{"formula": "HfRuTe4", "sg": "P2_1/m", "xc": "r2SCAN+rVV10", "formation energy [eV per atom]": -0.56}
{"formula": "Cu2ZrO3", "sg": "P-1", "xc": "r2SCAN", "volume [Å³ per atom]": 11.4}
{"formula": "bismuth diselenide", "sg": "C2/m", "xc": "r2SCAN+D4", "bulk modulus [GPa]": 25}
{"formula": "UPt3", "sg": "Pm-3m", "xc": "r2SCAN", "bulk modulus [GPa]": 200, "experiment": "UPt3 (P63/mmc): bulk modulus = 209 GPa"}
{"formula": "Mn2Au2Te", "sg": "Cmcm", "xc": "r2SCAN+rVV10", "volume [Å³ per atom]": 21.6}
{"formula": "MnSnS2", "sg": "Pm", "xc": "r2SCAN+rVV10", "net magnetic moment [μB per atom]": 0.00}
{"formula": "rock-salt YAs", "sg": "Fm-3m", "xc": "r2SCAN+rVV10", "density [g/cm³]": 5.56, "cohesive energy [eV/atom]": 5.53, "states at Fermi level [per eV per atom]": 0.08, "experiment": "density = 5.59 g/cm³ (298 K), cohesive energy = 1043 kJ/mol, or 5.405 eV per atom (heats of formation)"}
{"formula": "ZnMn2WO6", "sg": "R3", "xc": "r2SCAN+U+rVV10", "volume [Å³ per atom]": 11.1}